1. cubic lithium hydride(110) surface (Fm3̄m), 5.6 Å film: PBE+D3 (remark: doubtful: it includes the strain energy of another functional's geometry) surface energy γ 1.0 J/m^2
2. rh-indium(III) oxide: DFT (LDA) calculated width of the largest electronic gap close to EF 1.276 eV, calculated occupied-unoccupied gap 1.276 eV [measured: band gap = 3.0 eV (corundum type, approximate)]
3. orthorhombic copper antimony disulfide(100) surface (Pnma), 9.0 Å film: DFT-PBEsol surface energy γ 0.4 J/m^2
4. cubic cadmium(II) oxide(001) surface (Fm3̄m), 9.4 Å film: DFT-PBEsol surface energy γ 0.7 J/m^2 [measured: CdO (Fm-3m): mean surface energy = 0.5 J/m² (rough surface enthalpy from heat of dissolution of powder, heat of solution calorimetry)]
5. Sb4S3Te3 (Cm), sheet, 2 layers: r2SCAN+D3(BJ)-ATM (remark: doubtful) electron affinity χ 5.5 eV
6. orthorhombic gold copper oxide AuCuO (Cmme), Co_Cu center, 1 in 8: DFT-PBEsol (remark: doubtful) unit-cell edge length b 7.190 Å
7. cubic Zr₄C₃N (Pm3̄m), O_C center, 1 in 12: DFT-PBE (remark: doubtful) substitutional energy -3.9 eV
8. rhombohedral indium gallium aluminum nitride In₂Ga₂AlN₅ (R3m), Al_In⁰ center (site 2 of 2), 40-atom cell: DFT (LDA) avg. 1NN radial relaxation around the defect (+ outward, − inward) -0.133 Å, maximum host-atom displacement Δr_max 0.139 Å
9. monoclinic In₄Ga₆ScAlN₁₂ (Cm): DFT-PBE average distance from Al to its 4 nearest neighbors 1.944 Å, average distance from Sc to its 4 nearest neighbors 2.096 Å
10. orthorhombic ordered Ta₀.₇₅Nb₀.₂₅C (Cmmm): optB88-vdW N(E) within ~0.4 eV of EF 0.326 states/eV per atom
11. Au (Fm-3m), (311) surface, 8.6 Å film: DFT-PBE N(E) within ~0.2 eV of EF 0.323 states/eV per atom
12. A15 Nb₃Ir, Zr_Nb center, 1 in 24: DFT (LDA) N(E) within ~0.4 eV of EF 0.759 states/eV per atom
13. rhombohedral ordered Cd₀.₅Mg₀.₅O (R3̄m): DFT-r2SCAN calculated bandgap energy 2.1 eV
14. W4Se5Te3 (Cm), Cl substituting for Se (site 4 of 5), 1 in 10: PBE+D3(BJ) cell parameter a 27.11 Å, unit-cell edge length b 3.346 Å, lattice parameter c 5.793 Å, average nearest-neighbor distance at the 3-coordinate dopant site 2.503 Å, change in cell volume per atom -0.537 %
15. In3NPAs (P3m1), (11-20) surface, 6.0 Å film: r2SCAN+rVV10 (remark: doubtful: it includes the strain energy of another functional's geometry) surface energy γ 0.7 J/m^2
16. triclinic Ga₆PAs₃Sb₂ (P1), Ga_As⁰ center (site 3 of 3), 24-atom cell: PBEsol+D3(BJ) calculated occupied-unoccupied gap 0.000 eV
17. monoclinic In₂Ga₂As₂SbP (Pm): DFT-PBEsol calculated bandgap energy 0.0 eV
18. hexagonal MoSeTe (P6₃mc), nanosheet, 1 layer: rev-vdW-DF2 (remark: doubtful) electron affinity χ 3.7 eV
19. tetragonal WMoGeSi₃ (P4mm), Re_Mo center, 1 in 4: DFT (LDA) substitutional energy 0.6 eV
20. monoclinic BiSbTe₃ (P2/m), nanosheet, 2 layers: PBEsol+D3(BJ) calculated bandgap energy 0.4 eV
21. hexagonal Pd₂Ge(101̄0) surface, 11.5 Å film: DFT (LDA) average nearest-neighbor distance 2.460 Å, slab thickness d between the centres of the outermost atoms 9.785 Å, minimum atomic pair distance r_min 2.389 Å
22. orthorhombic palladium nickel germanide PdNiGe₂ (Pmn2₁): PET-OMat-S (machine-learned potential) Hill-averaged shear modulus GH 43.08 GPa, Hill Young's modulus EH 115.7 GPa
23. monoclinic SnBiSbTe₄ (C2/m), nanosheet, 2 layers: DFT-r2SCAN electron effective mass 0.13 mₑ
24. orthorhombic ordered Hf₀.₅Ti₀.₅Si(100) surface (Pmn2₁), 7.4 Å film: DFT-PBEsol WF 3.8 eV